{"compound": "elpasolite-type (NH4)2NaInF6", "system": "electrons in the conduction band", "method": "r²SCAN + SOC", "Seebeck coefficient S at T = 900 K and doping concentration 1e+18 cm⁻³ [uV/K]": -562, "Seebeck coefficient S at T = 900 K and doping concentration 1e+19 cm⁻³ [uV/K]": -364, "Seebeck coefficient S at T = 900 K and doping concentration 1e+20 cm⁻³ [uV/K]": -178}
{"compound": "PbAl2O4", "space_group": "Ama2", "method": "r2SCAN", "wavenumber of the highest-lying longitudinal polar phonon [cm⁻¹]": 950}
{"compound": "Nb3B2", "space_group": "P4/mbm", "method": "r2SCAN", "mean Nb on-site force constant [N/m]": 293, "mean B on-site force constant [N/m]": 178}
{"compound": "InGaN2", "space_group": "Pmc2_1", "method": "HSE06 + SOC", "thermopower of the undoped material at 900 K assuming DOS-proportional scattering [uV/K]": -878}
{"compound": "YNb3S6", "space_group": "P63/mcm", "method": "r2SCAN", "electronic dielectric constant": 11.9, "ε_ion": 2.73, "optical refractive index": 3.46, "birefringence Δn": 0.973, "below-bandgap Fresnel reflectance": 0.304, "optical polarizability [Å³ per formula unit]": 37.9}
{"compound": "huntite-type dysprosium aluminoborate", "system": "free holes", "method": "r²SCAN + SOC", "remark": "The holes are so heavy that they may hop rather than move in bands, which the calculation assumes", "maximum S²σ/τ at room temperature [×10¹⁰ W/(m K² s)]": 2.8, "maximum S²σ/τ at 600 K [×10¹⁰ W/(m K² s)]": 4.5, "maximum S²σ/τ at 900 K [×10¹⁰ W/(m K² s)]": 8.3}
{"compound": "SrThBr6", "space_group": "Pmma", "method": "r²SCAN and r²SCAN+rVV10", "wavenumber of the highest-lying longitudinal polar phonon [cm⁻¹]": 188}
{"compound": "Ca2ZnBiSb", "space_group": "Cmc2_1", "method": "r²SCAN+rVV10 and r²SCAN", "largest longitudinal component of the piezoelectric stress tensor in any direction [C m⁻²]": 1.28, "maximum longitudinal piezoelectric coefficient d_33* [pC/N]": 34.5, "maximum shear piezoelectric response d_shear [pC/N]": 38.8, "magnitude of the hydrostatic piezoelectric coefficient d_h [pC/N]": 14.1, "maximum longitudinal piezoelectric voltage coefficient g_33* [mV m/N]": 120, "max. thickness-mode k² [%]": 12.3}
{"compound": "Hf3Si2", "space_group": "P4/mbm", "method": "r2SCAN", "directionally averaged linear thermal expansion coefficient α_L at 1000 K [ppm/°C]": 7.6, "directionally averaged linear thermal expansion coefficient α_L at 1300 K [ppm/°C]": 7.7}
{"compound": "Hf2ON2", "space_group": "I4/mmm", "method": "r2SCAN", "sum of the elastic compliance constants s11 and s12 at 0 K [1/TPa]": 4.35, "elastic compliance S13 at 0 K [1/TPa]": -2.05, "elastic compliance S33 at 0 K [1/TPa]": 5.57}
{"compound": "cubic Laves phase LuAl2", "space_group": "Fd-3m", "method": "r2SCAN", "Drude plasma energy [eV]": 4.3, "square root of the mean-square Fermi velocity [×10⁶ m/s]": 0.50, "Allen–Dynes logarithmically averaged phonon energy [meV]": 20, "λ-weighted rms phonon frequency √⟨ω²⟩ [meV]": 25, "electron-phonon coupling constant λ times mean square phonon energy [meV²]": 220, "λ-weighted median phonon energy [meV]": 22}
{"compound": "Ag2HgSiTeS3", "space_group": "Cm", "method": "r²SCAN+rVV10 and r²SCAN", "maximum thickness-shear electromechanical coupling coefficient k² [%]": 8.8, "maximum effective transverse piezoelectric coefficient e_31,f [C m⁻²]": 0.67, "maximum harvesting FOM (e_31,f)²/(ε_0ε_r) [GPa]": 3.1}
{"compound": "Zn5Se4S", "space_group": "P3m1", "system": "electrons in the conduction band", "method": "r²SCAN + SOC", "Seebeck coefficient S at T = 900 K and doping concentration 1e+18 cm⁻³ [uV/K]": -388, "Seebeck coefficient S at T = 900 K and doping concentration 1e+19 cm⁻³ [uV/K]": -199, "Seebeck coefficient S at T = 900 K and doping concentration 1e+20 cm⁻³ [uV/K]": -76}
{"compound": "caesium hexafluoromanganate(IV) (Cs2MnF6)", "space_group": "Fm-3m", "method": "r²SCAN+U", "pressure coefficient dω/dp of the highest optical phonon [cm-1/GPa]": 3.4, "Grüneisen parameter of the highest-frequency mode": 0.10, "γ_min for phonon modes with ω ≥ 50 cm-1": 0.1, "B_0 [GPa]": 19}
{"compound": "MgCdO2", "space_group": "R-3m", "system": "600 K", "method": "r2SCAN", "intragrain lattice thermal conductivity along a for a grain size of 100 nm [W/(m K)]": 3.8, "κ_L along b in a single 100 nm grain [W/(m K)]": 3.8, "c-axis κ_ph within one 100 nm crystallite [W/(m K)]": 2.8}
{"compound": "lithium phosphinate (LiH2PO2)", "space_group": "C2/m", "system": "electrons in the conduction band", "method": "HSE06 + SOC", "Seebeck coefficient S at room temperature and doping concentration 1e+18 cm⁻³ [uV/K]": -544, "Seebeck coefficient S at room temperature and doping concentration 1e+19 cm⁻³ [uV/K]": -350, "Seebeck coefficient S at room temperature and doping concentration 1e+20 cm⁻³ [uV/K]": -182, "Seebeck coefficient S at room temperature and doping concentration 1e+21 cm⁻³ [uV/K]": -62}